{"compound": "ordered Zn₀.₈Hg₀.₂Te", "space_group": "R3m, no. 160", "method": "MACE-MPA-0 (machine-learned potential)", "volume [A^3/atom]": 31.2}
{"compound": "Y₂C electride", "space_group": "R3̄m, no. 166", "method": "r2SCAN", "stiffness matrix element C13 [GPa]": 22.88, "stiffness matrix element C33 [GPa]": 115.7, "stiffness matrix element C44 [GPa]": 13.87, "polycrystalline Poisson's ratio ν (Hill average)": 0.297, "speed of sound (longitudinal, polycrystalline) [km/s]": 4.879, "speed of sound (shear waves, polycrystal) [km/s]": 2.620}
{"compound": "ScNi₂Si₂", "space_group": "I4/mmm, no. 139", "method": "vdW-DF2", "volume [A^3/atom]": 14.8}
{"compound": "MoNi₂Al₃", "space_group": "P4/mmm, no. 123", "method": "optB88-vdW", "density of states N(E) averaged over approximately E_F ± 0.2 eV [states/eV per atom]": 0.481}
{"compound": "TaAl", "space_group": "I4₁/amd, no. 141", "method": "r2SCAN", "volume [A^3/atom]": 16.7}
{"compound": "Ti₃Mo₃IrCu", "space_group": "R3, no. 146", "method": "r2SCAN", "ΔH_f [eV/atom]": -0.28}
{"compound": "Cs₂SrSn₂Se₂S₂", "space_group": "C2/m, no. 12", "method": "HSE06", "calculated minimum direct band gap [eV]": 1.702}
{"compound": "K₅AuBr₄", "space_group": "C2/m, no. 12", "method": "LDA", "remark": "doubtful: it includes the strain energy of another functional's geometry", "ΔH_f [eV/atom]": -1.57}
{"compound": "Cu3Au-type TiIr₃", "system": "at 2 GPa", "method": "HSE06", "calculated band-gap energy [eV]": 0.00}
{"compound": "ZrPtSn", "space_group": "P6̄2m, no. 189", "method": "HSE06", "volume [A^3/atom]": 19.7}
{"compound": "MgLaGe₂", "space_group": "P4/mmm, no. 123", "method": "optPBE-vdW", "remark": "without LO-TO splitting", "top zone-centre optical mode [cm^-1]": 202}
{"compound": "Hf2Ir6C", "space_group": "Fm-3m", "method": "vdW-DF-cx", "calculated band-gap energy [eV]": 0.00}
{"compound": "RbAuICl", "space_group": "R3m, no. 160", "method": "PBEsol", "ΔH_f [eV/atom]": -0.96}
{"compound": "AlPbP", "space_group": "P3m1, no. 156", "method": "PET-MAD-S 1.6 (machine-learned potential)", "stiffness matrix element C44 [GPa]": 4.87, "polycrystalline Poisson's ratio ν (Hill average)": 0.373}
{"compound": "IrCuAl₂", "space_group": "Cmme, no. 67", "method": "PBEsol", "remark": "doubtful", "EPC constant λ": 0.227, "electronic mean free path at T = 300 K [nm]": 50.84}
{"compound": "PtNi3Ge2", "space_group": "P4mm", "method": "PBEsol", "volume [A^3/atom]": 12.8}